[r2SCAN+rVV10] SbI3 (space group C2/m): net magnetization = 0.0 Bohr magnetons per atom
[r2SCAN+D4] Hg4As2ICl (space group Pmma): net magnetization = 0.0 Bohr magnetons per atom
[DFT-PBEsol] Na2HfF6 (space group P-31m): net magnetization = 0.0 Bohr magnetons per atom
[r2SCAN+rVV10] RbNaMg3Te4 (space group P2): net magnetization = 0.0 Bohr magnetons per atom
[r2SCAN+rVV10] CsBeBr3 (space group Immm): net magnetization = 0.0 Bohr magnetons per atom
[DFT-r2SCAN] PtCu3H (space group Pm-3m): net magnetization = 0.0 Bohr magnetons per atom
[DFT-r2SCAN] Ba2Cd2OS3 (space group Pmc2_1): net magnetization = 0.0 Bohr magnetons per atom
[DFT-r2SCAN] Li2PbSnF6 (space group R3m): net magnetization = 0.0 Bohr magnetons per atom
[DFT-r2SCAN] TbHgPb (space group Cmmm) (remark: 4f moments left out): net magnetization = 0.0 Bohr magnetons per atom
[DFT-r2SCAN] NbRuP (space group Pnma): net magnetization = 0.0 Bohr magnetons per atom
[DFT-r2SCAN] Na5CaRh2Ge2 (space group P4mm): net magnetization = 0.0 Bohr magnetons per atom
[DFT-r2SCAN] CaZrNbN3 (space group P3m1): net magnetization = 0.0 Bohr magnetons per atom
[DFT-r2SCAN] BaZnSbH (space group P3m1): net magnetization = 0.0 Bohr magnetons per atom
[r2SCAN+rVV10] Rb3Zr4Se8 (space group R3m): net magnetization = 0.0 Bohr magnetons per atom
[DFT-HSE06] spinel CdAl2Se4: net magnetization = 0.0 Bohr magnetons per atom
[DFT-PBEsol] Na2BaO (space group P4/nmm): net magnetization = 0.0 Bohr magnetons per atom
[DFT-r2SCAN] La3CuSnS7 (space group P6_3): net magnetization = 0.0 Bohr magnetons per atom
[r2SCAN+rVV10] Na4PbSb2 (space group R-3m): net magnetization = 0.0 Bohr magnetons per atom
[DFT-r2SCAN] BaSb2Xe5F22 (space group Fmmm): net magnetization = 0.0 Bohr magnetons per atom
[DFT-r2SCAN] KInI2 (space group R-3m): net magnetization = 0.0 Bohr magnetons per atom
[r2SCANh] Na2TlIrF6 (space group R3): net magnetization = 0.0 Bohr magnetons per atom
[DFT-r2SCAN] Y3Sc6Tl2PbC3 (space group P4/mmm): net magnetization = 0.0 Bohr magnetons per atom
[r2SCAN+rVV10] Cu2MoTe4 (space group I-42m): net magnetization = 0.0 Bohr magnetons per atom
[rev-vdW-DF2] GaTeCl (space group Pnnm): net magnetization = 0.0 Bohr magnetons per atom
[r2SCAN+rVV10] BiSn2Se3Br (space group Cm): net magnetization = 0.0 Bohr magnetons per atom
[HSE06+D3] PdZrCl6 (space group C2/m): net magnetization = 0.0 Bohr magnetons per atom
[DFT-PBEsol] Zr2BBi (space group P63/mmc): net magnetization = 0.0 Bohr magnetons per atom
[DFT-r2SCAN] Tc2Be (space group I4/mmm): net magnetization = 0.0 Bohr magnetons per atom
[DFT-r2SCAN] Zn4PtO5 (space group P4_2/mmc): net magnetization = 0.0 Bohr magnetons per atom
[r2SCAN+rVV10] Ba2CdAs2 (space group Cmc2_1): net magnetization = 0.0 Bohr magnetons per atom
[DFT-r2SCAN] KVB2O6 (space group Cm): net magnetization = 0.0 Bohr magnetons per atom
[DFT-r2SCAN] K2SeBr6 (space group Fm-3m): net magnetization = 0.0 Bohr magnetons per atom